| crystal | case | theory | remark | layer-resolved CBM weight (layer 5, numbered bottom to top) [%] | layer-resolved CBM weight (layer 6, numbered bottom to top) [%] |
|---|---|---|---|---|---|
| 6-layer MoS2 with stacking sequence AbA-BcB-AbA-BcB-CaC-BcB | stacking listed bottom to top, anions in uppercase | r2SCAN+rVV10 | not checked against measurements | 0.00 | 0.00 |
| 6-layer stack of BN in Ab Bc Ca Ab Ca Bc stacking | stacking listed bottom to top, anions in uppercase | r2SCAN+rVV10 | not checked against measurements | 14 | 4 |
| 6-layer stack of WSe2 in AbA CaC AbA CaC AbA BcB stacking | stacking listed bottom to top, anions in uppercase | rev-vdW-DF2 with spin-orbit coupling | not checked against measurements | 14 | 3 |